Calculated properties

We ran DFT (PBEsol) on FeSnPb [Ima2, orthorhombic] and found that its ΔHf is 0.14 eV atom⁻¹.

We ran PBEsol+D3(BJ) on RbICl [Cmcm] (remark: doubtful: it includes the strain energy of another functional's geometry) and found that its ΔHf is -1.43 eV atom⁻¹.

When a 2D form of TaS₅ [P2₁/m, monoclinic] (1-layer-thick film) is calculated with DFT (r2SCAN) (remark: doubtful: it includes the strain energy of another functional's geometry), the ΔHf is -0.55 eV atom⁻¹.

We ran DFT (PBEsol) on ordered PdIn₀.₇₅Al₀.₂₅ [P4/mmm, tetragonal] and found that its ΔHf is -0.62 eV atom⁻¹.

When TlCdSbCl₆ [P312, trigonal] is calculated with DFT (r2SCAN), the ΔHf is -1.15 eV atom⁻¹.

We ran DFT (PBEsol) on TiTaNi2Si2 [Amm2] and found that its ΔHf is -0.44 eV atom⁻¹.

We ran BLYP on RuSnPb [Ima2] and found that its ΔHf is 0.24 eV atom⁻¹.

When ordered SbTeSe₀.₅S₀.₅ [P1̄, triclinic] is calculated with hybrid DFT (HSE06) (remark: doubtful: this method may have relaxed the cell to another structure than the given one), the ΔHf is -0.14 eV atom⁻¹.